Simulation summary

cubic YHg in Pm-3m (r2SCAN structure) was studied in r2SCAN + Boltzmann transport with a constant mean free path (remark: not checked against measurements), where its Δρ⊥/ρ0 (orbital, averaged over three axes, Bλ = 100 T·nm) equals 1.0 %, its Δρ⊥/ρ0 (orbital, averaged over three axes, Bλ = 1000 T·nm) equals 23 %, its ordinary (orbital) longitudinal magnetoresistance averaged over three axes at a field–mean-free-path product of 100 T nm equals 0.20 % and its ordinary (orbital) longitudinal magnetoresistance averaged over three axes at a field–mean-free-path product of 1000 T nm equals 4.4 %.
Within r2SCAN + Boltzmann transport with a constant mean free path, rhombohedral Y₃Pd₂ in R-3 (r2SCAN structure) (remark: not checked against measurements; a lower, magnetic state may exist) is found to have a Δρ⊥/ρ0 (orbital, averaged over three axes, Bλ = 100 T·nm) of 5.1 %, a Δρ⊥/ρ0 (orbital, averaged over three axes, Bλ = 1000 T·nm) of 110 %, an ordinary (orbital) longitudinal magnetoresistance averaged over three axes at a field–mean-free-path product of 100 T nm of 3.1 % and an ordinary (orbital) longitudinal magnetoresistance averaged over three axes at a field–mean-free-path product of 1000 T nm of 49 %.
Ni₃In₂S₂ shandite (r2SCAN structure) was studied in HSE06 + Boltzmann transport with a constant mean free path (remark: not checked against measurements), where its Δρ⊥/ρ0 (orbital, averaged over three axes, Bλ = 100 T·nm) equals 2.3 %, its Δρ⊥/ρ0 (orbital, averaged over three axes, Bλ = 1000 T·nm) equals 57 %, its ordinary (orbital) longitudinal magnetoresistance averaged over three axes at a field–mean-free-path product of 100 T nm equals 1.9 % and its ordinary (orbital) longitudinal magnetoresistance averaged over three axes at a field–mean-free-path product of 1000 T nm equals 38 %.
La2RhIn8 in P4/mmm (r2SCAN structure) was studied in PBEsol + Boltzmann transport with a constant mean free path (remark: not checked against measurements), where its Δρ⊥/ρ0 (orbital, averaged over three axes, Bλ = 100 T·nm) equals 3.8 %, its Δρ⊥/ρ0 (orbital, averaged over three axes, Bλ = 1000 T·nm) equals 73 %, its ordinary (orbital) longitudinal magnetoresistance averaged over three axes at a field–mean-free-path product of 100 T nm equals 1.7 % and its ordinary (orbital) longitudinal magnetoresistance averaged over three axes at a field–mean-free-path product of 1000 T nm equals 24 %.
Hf2Ge in I4/mcm (r2SCAN structure) was studied in r2SCAN + spin-orbit coupling + Boltzmann transport with a constant mean free path (remark: not checked against measurements), where its Δρ⊥/ρ0 (orbital, averaged over three axes, Bλ = 100 T·nm) equals 2.8 %, its Δρ⊥/ρ0 (orbital, averaged over three axes, Bλ = 1000 T·nm) equals 63 %, its ordinary (orbital) longitudinal magnetoresistance averaged over three axes at a field–mean-free-path product of 100 T nm equals 1.0 % and its ordinary (orbital) longitudinal magnetoresistance averaged over three axes at a field–mean-free-path product of 1000 T nm equals 15 %.
orthorhombic ZrSi₂ (zirconium disilicide) in Cmcm (r2SCAN structure, axes c < a < b) was studied in LAK + Boltzmann transport with a constant mean free path (remark: not checked against measurements), where its Δρ⊥/ρ0 (orbital, averaged over three axes, Bλ = 100 T·nm) equals 1.5 %, its Δρ⊥/ρ0 (orbital, averaged over three axes, Bλ = 1000 T·nm) equals 49 %, its ordinary (orbital) longitudinal magnetoresistance averaged over three axes at a field–mean-free-path product of 100 T nm equals 0.96 % and its ordinary (orbital) longitudinal magnetoresistance averaged over three axes at a field–mean-free-path product of 1000 T nm equals 29 %.
Pd5B2 in C2/c (r2SCAN structure, axes b < c < a) was studied in PBEsol + Boltzmann transport with a constant mean free path (remark: not checked against measurements), where its Δρ⊥/ρ0 (orbital, averaged over three axes, Bλ = 100 T·nm) equals 2.7 %, its Δρ⊥/ρ0 (orbital, averaged over three axes, Bλ = 1000 T·nm) equals 59 %, its ordinary (orbital) longitudinal magnetoresistance averaged over three axes at a field–mean-free-path product of 100 T nm equals 1.4 % and its ordinary (orbital) longitudinal magnetoresistance averaged over three axes at a field–mean-free-path product of 1000 T nm equals 26 %.
Within r2SCAN + spin-orbit coupling + Boltzmann transport with a constant mean free path, orthorhombic ZrIrSi in Pnma (r2SCAN structure, axes b < a < c) (remark: not checked against measurements) is found to have a Δρ⊥/ρ0 (orbital, averaged over three axes, Bλ = 100 T·nm) of 1.5 %, a Δρ⊥/ρ0 (orbital, averaged over three axes, Bλ = 1000 T·nm) of 45 %, an ordinary (orbital) longitudinal magnetoresistance averaged over three axes at a field–mean-free-path product of 100 T nm of 0.55 % and an ordinary (orbital) longitudinal magnetoresistance averaged over three axes at a field–mean-free-path product of 1000 T nm of 13 %.
Within PBEsol + Boltzmann transport with a constant mean free path, A15 trimolybdenum silicide (r2SCAN structure) (remark: not checked against measurements) is found to have a Δρ⊥/ρ0 (orbital, averaged over three axes, Bλ = 100 T·nm) of 1.6 %, a Δρ⊥/ρ0 (orbital, averaged over three axes, Bλ = 1000 T·nm) of 35 %, an ordinary (orbital) longitudinal magnetoresistance averaged over three axes at a field–mean-free-path product of 100 T nm of 0.24 % and an ordinary (orbital) longitudinal magnetoresistance averaged over three axes at a field–mean-free-path product of 1000 T nm of 3.0 %.
Within r2SCAN + spin-orbit coupling + Boltzmann transport with a constant mean free path, Ni3Bi2S2 in C2/m (r2SCAN structure, axes c < b < a) (remark: not checked against measurements) is found to have a Δρ⊥/ρ0 (orbital, averaged over three axes, Bλ = 100 T·nm) of 1.3 %, a Δρ⊥/ρ0 (orbital, averaged over three axes, Bλ = 1000 T·nm) of 47 %, an ordinary (orbital) longitudinal magnetoresistance averaged over three axes at a field–mean-free-path product of 100 T nm of 0.65 % and an ordinary (orbital) longitudinal magnetoresistance averaged over three axes at a field–mean-free-path product of 1000 T nm of 17 %.
Li2AgSn in F-43m (r2SCAN structure) was studied in r2SCAN + Boltzmann transport with a constant mean free path (remark: not checked against measurements), where its Δρ⊥/ρ0 (orbital, averaged over three axes, Bλ = 100 T·nm) equals 0.64 %, its Δρ⊥/ρ0 (orbital, averaged over three axes, Bλ = 1000 T·nm) equals 22 %, its ordinary (orbital) longitudinal magnetoresistance averaged over three axes at a field–mean-free-path product of 100 T nm equals 0.58 % and its ordinary (orbital) longitudinal magnetoresistance averaged over three axes at a field–mean-free-path product of 1000 T nm equals 17 %.
La3Pd4Si4 in Immm (r2SCAN structure, axes a < b < c) was studied in LAK + Boltzmann transport with a constant mean free path (remark: not checked against measurements), where its Δρ⊥/ρ0 (orbital, averaged over three axes, Bλ = 100 T·nm) equals 2.7 %, its Δρ⊥/ρ0 (orbital, averaged over three axes, Bλ = 1000 T·nm) equals 69 %, its ordinary (orbital) longitudinal magnetoresistance averaged over three axes at a field–mean-free-path product of 100 T nm equals 0.98 % and its ordinary (orbital) longitudinal magnetoresistance averaged over three axes at a field–mean-free-path product of 1000 T nm equals 17 %.